tetragonal TiFe2Ir (space group P4/mmm)
functional: DFT (r2SCAN)
reflectance at a wavelength of 450 nm: 59 %
reflectance at a wavelength of 550 nm: 62 %
reflectance at a wavelength of 633 nm: 61 %
reflectance at a wavelength of 650 nm: 62 %

orthorhombic Hf5Ga6 (space group Cmmm)
functional: DFT (r2SCAN)
reflectance at a wavelength of 450 nm: 42 %
reflectance at a wavelength of 550 nm: 45 %
reflectance at a wavelength of 633 nm: 49 %
reflectance at a wavelength of 650 nm: 49 %

hexagonal V2Rh3Ir3 (space group P-6m2)
functional: DFT (r2SCAN)
reflectance at a wavelength of 450 nm: 71 %
reflectance at a wavelength of 550 nm: 70 %
reflectance at a wavelength of 633 nm: 68 %
reflectance at a wavelength of 650 nm: 68 %

orthorhombic CaZn2Ga3 (space group Immm)
functional: DFT (r2SCAN)
reflectance at a wavelength of 450 nm: 68 %
reflectance at a wavelength of 550 nm: 73 %
reflectance at a wavelength of 633 nm: 73 %
reflectance at a wavelength of 650 nm: 73 %

tetragonal Er2Os3Ga10 (space group P4/mbm)
functional: DFT (r2SCAN)
reflectance at a wavelength of 450 nm: 46 %
reflectance at a wavelength of 550 nm: 46 %
reflectance at a wavelength of 633 nm: 45 %
reflectance at a wavelength of 650 nm: 45 %

tetragonal Sr2SnBiN (space group P4/mmm)
functional: r2SCAN+rVV10
reflectance at a wavelength of 450 nm: 48 %
reflectance at a wavelength of 550 nm: 50 %
reflectance at a wavelength of 633 nm: 57 %
reflectance at a wavelength of 650 nm: 58 %

tetragonal NiPdCuAl (space group I-4m2)
functional: DFT (r2SCAN)
reflectance at a wavelength of 450 nm: 58 %
reflectance at a wavelength of 550 nm: 56 %
reflectance at a wavelength of 633 nm: 62 %
reflectance at a wavelength of 650 nm: 63 %

tetragonal Zr2SiP3 (space group P-4m2)
functional: DFT (r2SCAN)
reflectance at a wavelength of 450 nm: 48 %
reflectance at a wavelength of 550 nm: 46 %
reflectance at a wavelength of 633 nm: 46 %
reflectance at a wavelength of 650 nm: 46 %

Dy6Ni2Sn (space group Immm)
functional: DFT (r2SCAN)
reflectance at a wavelength of 450 nm: 50 %
reflectance at a wavelength of 550 nm: 51 %
reflectance at a wavelength of 633 nm: 54 %
reflectance at a wavelength of 650 nm: 55 %

orthorhombic BaZnSn4 (space group Cmcm)
functional: DFT (r2SCAN)
reflectance at a wavelength of 450 nm: 57 %
reflectance at a wavelength of 550 nm: 60 %
reflectance at a wavelength of 633 nm: 63 %
reflectance at a wavelength of 650 nm: 63 %

CaZnSn (space group Pnma)
functional: DFT (r2SCAN)
reflectance at a wavelength of 450 nm: 58 %
reflectance at a wavelength of 550 nm: 58 %
reflectance at a wavelength of 633 nm: 53 %
reflectance at a wavelength of 650 nm: 53 %

rhombohedral Ca2Au5Zn12 (space group R-3m)
functional: DFT (r2SCAN)
reflectance at a wavelength of 450 nm: 67 %
reflectance at a wavelength of 550 nm: 71 %
reflectance at a wavelength of 633 nm: 76 %
reflectance at a wavelength of 650 nm: 77 %

MgAg2Al (space group P4/mmm)
functional: DFT (r2SCAN)
reflectance at a wavelength of 450 nm: 77 %
reflectance at a wavelength of 550 nm: 68 %
reflectance at a wavelength of 633 nm: 66 %
reflectance at a wavelength of 650 nm: 65 %

orthorhombic HfZr2 (space group Pnma)
functional: DFT (r2SCAN)
reflectance at a wavelength of 450 nm: 60 %
reflectance at a wavelength of 550 nm: 62 %
reflectance at a wavelength of 633 nm: 60 %
reflectance at a wavelength of 650 nm: 59 %

LaNiSiH (space group P4/nmm)
functional: DFT (r2SCAN)
reflectance at a wavelength of 450 nm: 38 %
reflectance at a wavelength of 550 nm: 45 %
reflectance at a wavelength of 633 nm: 47 %
reflectance at a wavelength of 650 nm: 44 %

tetragonal Cu4Zn3 (space group I4/mmm)
functional: DFT (r2SCAN)
reflectance at a wavelength of 450 nm: 37 %
reflectance at a wavelength of 550 nm: 77 %
reflectance at a wavelength of 633 nm: 90 %
reflectance at a wavelength of 650 nm: 91 %